{"formula": "ScYLi₂Te₄", "sg": "No. 10", "xc": "GGA-PBEsol", "bulk modulus B [GPa]": 38}
{"formula": "Ga₂Al₃Na₃N₆", "sg": "No. 174", "xc": "GGA-PBEsol", "mean density of states in a window of roughly ±0.4 eV centred on EF [states/eV per atom]": 0.240}